With DFT-r2SCAN, we obtain for AuPS4 [C2/m, no. 12] a magnetization M of 0.00 μB per atom.

With r2SCAN+rVV10, we obtain for YAgSn2Se4 [Cmmm, no. 65] a magnetization M of 0.00 μB per atom.

Calculations on CuAs2O3Cl [P6mm, no. 183] with r2SCAN+rVV10 yield a magnetization M of 0.00 μB per atom.

With DFT-HSE06, we obtain for LiSr6Lu17O32 [Pm, no. 6] a magnetization M of 0.00 μB per atom.

With r2SCAN+rVV10, we obtain for AlSbI6 [C2/m, no. 12] a magnetization M of 0.00 μB per atom.

Calculations on RaTiO3 [C2221] with DFT-r2SCAN yield a magnetization M of 0.00 μB per atom.

Calculations on NiMn(BO3)2 [R-3, no. 148] with r2SCAN+U yield a magnetization M of 0.10 μB per atom.

Calculations on BaZn(CO3)F2 [P63/m] with DFT-r2SCAN yield a magnetization M of 0.00 μB per atom.

With r2SCAN+U, we obtain for Mn2CrTcO6 [P1] (remark: the magnetic order is undecided) a magnetization M of 0.90 μB per atom.

With DFT-r2SCAN, we obtain for β-nickel(III) oxyhydroxide a magnetization M of 0.00 μB per atom.

Calculations on MgIn2Te4 [I-4] with r2SCAN+rVV10 yield a magnetization M of 0.00 μB per atom.

With DFT-r2SCAN, we obtain for KBa2Mn2Bi5 [Ama2, no. 40] a magnetization M of 0.00 μB per atom.

With DFT-r2SCAN, we obtain for LiCoCu2 [P-6m2] (remark: the magnetic order is undecided) a magnetization M of 0.00 μB per atom.

With DFT-PBE, we obtain for LaPd2Ga [Cmcm] a magnetization M of 0.00 μB per atom.

Calculations on BaHg2P2 [I4_1/amd, no. 141] with DFT-r2SCAN yield a magnetization M of 0.00 μB per atom.

Calculations on BaZn2(PO4)2 [P321, no. 150] with DFT-r2SCAN yield a magnetization M of 0.00 μB per atom.

With r2SCANh, we obtain for Sr3CaSb2O9 [P-3m1] a magnetization M of 0.00 μB per atom.

Calculations on silver aluminium telluride [I-42d, no. 122] with HSEsol yield a magnetization M of 0.00 μB per atom.

Calculations on CeRh [Pm-3m, no. 221] with DFT-PBE yield a magnetization M of 0.28 μB per atom.

With DFT-r2SCAN, we obtain for MnCoSn [P6_3/mmc, no. 194] a magnetization M of 1.51 μB per atom. Experimentally, it has a saturation moment per atom of 0.7 μB (Ni2In type).

With DFT-r2SCAN, we obtain for K3GdCu2S4 [R-3m, no. 166] a magnetization M of 0.00 μB per atom.

With rev-vdW-DF2, we obtain for CaThSe3 [R-3] a magnetization M of 0.00 μB per atom.

With DFT-r2SCAN, we obtain for Li3Mg2Zr2B2 [P-6m2, no. 187] a magnetization M of 0.00 μB per atom.

With DFT-r2SCAN, we obtain for Pd4In3Ga [Pm-3m] a magnetization M of 0.00 μB per atom.

With DFT-r2SCAN, we obtain for Ta3Nb4V [Im-3m, no. 229] a magnetization M of 0.00 μB per atom.

With DFT-PBE, we obtain for YCu2BeSi [I4mm, no. 107] a magnetization M of 0.00 μB per atom.

With DFT-r2SCAN, we obtain for BaAlO(BO3) [Pnma] a magnetization M of 0.00 μB per atom.

Calculations on Rb2ThF6 [P-62m] with DFT-r2SCAN yield a magnetization M of 0.00 μB per atom.

Calculations on AlSi2P5 [Pmmn, no. 59] with DFT-r2SCAN yield a magnetization M of 0.00 μB per atom.

With DFT-PBE, we obtain for Lu5Ir3 [P6_3/mcm, no. 193] a magnetization M of 0.00 μB per atom.

With r2SCAN+rVV10, we obtain for Sr2OTe [P4/nmm, no. 129] a magnetization M of 0.00 μB per atom.

With DFT-r2SCAN, we obtain for Ti3Ni20Si6 [Fm-3m, no. 225] a magnetization M of 0.00 μB per atom.